- Ba₂Bi₂O₅ [P4/mmm, tetragonal]: r2SCAN meta-GGA (remark: has imaginary modes; without LO-TO splitting) highest Γ-point phonon frequency 597 cm^-1
- beta1-Cu3Al [Fm-3m]: r2SCAN meta-GGA average linear thermal expansion coefficient at 100 K 10.8 ppm/°C, average linear thermal expansion coefficient at 200 K 15.0 ppm/°C, average linear thermal expansion coefficient at room temperature 16.2 ppm/°C, average linear thermal expansion coefficient at 400 K 16.6 ppm/°C, average linear thermal expansion coefficient at 500 K 16.9 ppm/°C, average linear thermal expansion coefficient at 700 K 17.1 ppm/°C
- ThSe₃ (thorium triselenide) [P2₁/m, monoclinic], at T = 300 K: r2SCAN+rVV10 lattice thermal conductivity 2.9 W/(m·K), lattice thermal conductivity κl in the absence of isotopic disorder 2.9 W/(m·K), κph with boundary scattering for 100 nm grains 1.9 W/(m·K), lattice contribution to the thermal diffusivity 2.1 mm²/s, CV 1.37 MJ/(m³ K), heat-capacity-weighted phonon–phonon linewidth in per cent of frequency 1.4
- LaCuSnS₃ [P2₁/m, monoclinic]: r2SCAN meta-GGA (remark: has imaginary modes; without LO-TO splitting) highest Γ-point phonon frequency 302 cm^-1
- ZnIn2Se2S2 [P1]: r2SCAN + spin-orbit coupling intrinsic σ/τ at 900 K 0.00017 ×10¹⁸ per Ω m s
- ordered Mg₀.₅Zn₀.₅Se [P3m1, trigonal], free carriers (electrons): HSE06 + spin-orbit coupling thermopower at room temperature for a doping level of 1e+18 cm⁻³ -244 μV K⁻¹, thermopower at room temperature for a doping level of 1e+19 cm⁻³ -87 μV K⁻¹, thermopower at room temperature for a doping level of 1e+20 cm⁻³ -24 μV K⁻¹
- LiCdBO₃ (lithium cadmium borate) [P1̄, triclinic], free carriers (electrons): r2SCAN + spin-orbit coupling thermopower at 600 K for a doping level of 1e+18 cm⁻³ -490 μV K⁻¹, thermopower at 600 K for a doping level of 1e+19 cm⁻³ -295 μV K⁻¹, thermopower at 600 K for a doping level of 1e+20 cm⁻³ -122 μV K⁻¹
- BiAlO₃ [R3̄, rhombohedral], at T = 600 K: r2SCAN+rVV10 lattice thermal conductivity 6.1 W/(m·K), lattice thermal conductivity κl in the absence of isotopic disorder 6.1 W/(m·K), κph with boundary scattering for 100 nm grains 4.1 W/(m·K), lattice contribution to the thermal diffusivity 2.3 mm²/s, CV 2.69 MJ/(m³ K), heat-capacity-weighted phonon–phonon linewidth in per cent of frequency 2.9
- BaAuSF [Cmme]: HSE06 hybrid DFT high-frequency dielectric constant 4.80, refractive index 2.19, birefringence magnitude 0.400, reflectivity below the band gap 0.139, optical polarizability 11.9 Å³ per formula unit
- rhombohedral bismuth ferrite, XPS Fe 2p3/2 signal: HSE06 hybrid DFT binding energy EB (E_VBM = 0) 706.92 eV
- CuMg2GaS4 [I-42m], at 300 K: r2SCAN meta-GGA phonon thermal conductivity in the a direction inside one 100 nm grain 3.7 W/(m·K), lattice thermal conductivity along the b axis within a single 100 nm grain 3.7 W/(m·K), intragrain lattice thermal conductivity along c for a grain size of 100 nm 2.6 W/(m·K)
- BaHfGe2O7 [C2]: r2SCAN meta-GGA elastic constant C46 18.9 GPa